At the TASK level, ScGe3 in Cmcm, no. 63 shows a calculated band gap of 0.0 eV.

According to r2SCAN-L, Co3PdNi in R3m, no. 160 has a density of electronic states g(E) within roughly 0.4 eV on either side of the Fermi level of 1.075 states/eV per atom, an electron spin polarization in an energy window around EF of -70.09 % and a largest local spin magnetic moment μ_spin of 1.816 μB.

At the r2SCAN+SOC level, a (101)-oriented Ti4SiBi2 surface in I4/mcm, no. 140 (thickness t = 11.1 Å) shows a calculated band gap of 0.0 eV.

At the MACE-MPA-0 (machine-learned potential) level, Zr4FeGa in P4/mcc, no. 124 shows a GH of 30.71 GPa, a VRH Young's modulus of 83.14 GPa, an elastic constant C11 of 143.6 GPa, an elastic constant C12 of 91.65 GPa, an elastic constant C13 of 68.09 GPa and an elastic constant C33 of 120.8 GPa.

According to r2SCAN+rVV10, a lead substitutional on tin (Pb_Sn) (next to 3 Si and 1 Sn) in Sn5Ge7Si4 in P3m1, no. 156 (substituted fraction x = 1/15) has a ΔE_sub of 0.6 eV.

At the PBEsol level, a germanium substitutional on gallium (Ge_Ga) in GaAl2BN4 in I-4, no. 82 (substituted fraction x = 1/5) (remark: doubtful) shows a net spin magnetic moment per cell of 0.327 μB and a largest local spin magnetic moment μ_spin of 0.004 μB.

According to r2SCAN, a neutral Hf interstitial in HfIn2 in P4/mmm (24-atom cell, Hf-rich) has an E_f of 0.5 eV.

According to HISS+SOC, a sheet of HfZr2S3Se3 in R3 (3 layers) has an electron band mass of 0.45 m_0.

According to PBEsol, RbLi2F3 in Immm has a compression modulus of 49 GPa.

According to PBEsol, a (010)-oriented TaNb5Ru6 surface in Immm, no. 71 (thickness t = 10.3 Å) has a surface energy per unit area of 3.0 J/m2.

At the HISS+SOC level, Tl4InBr5 in I4/m, no. 87 shows a calculated band gap of 2.6 eV.

According to HSE06, a (100)-oriented B2NP surface in P-4m2, no. 115 (thickness t = 7.2 Å) has an electron affinity of 4.4 eV.

At the HSE12s level, a (11-20)-oriented ZrTiB4 surface in P6/mmm, no. 191 (thickness t = 9.3 Å) shows a calculated band gap of 0.0 eV.

At the r2SCAN level, Bi substituting for Sn in YZnSn in P63/mmc (1 in 12) shows a lattice parameter a of 4.458 angstrom, a unit-cell parameter c of 16.23 angstrom, a mean dopant-site bond length (CN = 3) of 2.784 angstrom and a ΔV_atom/V_atom of 0.545 %.

According to rev-vdW-DF2, a (10-11)-oriented Ir3Sn4 surface in R-3m, no. 166 (thickness t = 3.6 Å) has an electron work function of 4.5 eV.

According to PBEsol, V2HfMoO8 in Cmm2, no. 35 has a compression modulus of 243 GPa.

At the rev-vdW-DF2 level, a (010)-oriented LaRuSi2 surface in P2_1/m, no. 11 (thickness t = 6.1 Å) shows an electron work function of 3.9 eV.

According to r2SCAN, a neutral missing oxygen atom (v_O) in a sheet of CaOCl (24 atoms per supercell) has an ionization potential (IP) of 7.8 eV.

At the HSE06 level, a (311)-oriented BaSr surface in Fd-3m, no. 227 (thickness t = 11.5 Å) shows a calculated band gap of 0.0 eV.

According to PBEsol, a (010)-oriented LaY5Bi6 surface in C2/m, no. 12 (thickness t = 20.0 Å) has a density of electronic states g(E) within roughly 0.2 eV on either side of the Fermi level of 0.245 states/eV per atom.

According to PET-OMat-S (machine-learned potential), PdNiGeSi in Pmn2_1, no. 31 has a heat of formation of -0.4 eV atom⁻¹.

According to r2SCAN, a neutral missing zinc atom (v_Zn) in MgBeZn2O4 in I-42m, no. 121 (40 atoms per supercell) has a net spin magnetic moment per cell of 2 μB and a largest local spin magnetic moment μ_spin of 0.302 μB.

According to PBEsol, Ga substituting for Zn in BeZnSi2P4 in I-4 (1 in 4) has a ΔE_sub of 0.6 eV.

At the PBEsol level, Mn3CoSi in P2_13, no. 198 shows a heat of formation of -0.3 eV atom⁻¹.